DFT results

Within rev-vdW-DF2, an ordered monolayer of the amine C6H7N (R-NH2 → RNH2*, R = phenyl) on bare Ta(110) (5.21 molecules per nm², 2 per cell) (remark: not checked against measurements) is found to have a work function Φ of the uncoated substrate of 5.01 eV.

An ordered monolayer of the phosphonic acid C6H2F5O3P (R-PO(OH)2 → RPO3H* + ½ H2, R = pentafluorophenyl) on bare Au(111) (3.43 molecules per nm², 2 per cell) was studied in optB88-vdW on rev-vdW-DF2 geometries (remark: not checked against measurements; noisy by about 0.05 eV; without the herringbone reconstruction), where its work function Φ of the uncoated substrate equals 5.49 eV.

Within BEEF-vdW on rev-vdW-DF2 geometries, an ordered monolayer of the phosphonic acid C7H9O3P (R-PO(OH)2 → RPO3H* + ½ H2, R = benzyl) on (111) face of bare aluminum (3.63 molecules/nm², 1 per cell) (remark: not checked against measurements) is found to have a work function Φ of the uncoated substrate of 4.29 eV.

An ordered monolayer of the thiol C8H18S (R-SH → RS* + H*, R = octyl, H* on a surface anion) on unmodified RuO$_2$ (110) surface (5.1 molecules/nm², 2 per cell) was studied in r2SCAN+rVV10 on rev-vdW-DF2 geometries (remark: not checked against measurements; r2SCAN+rVV10's magnetism here may be an artefact), where its work function Φ of the uncoated substrate equals 5.61 eV.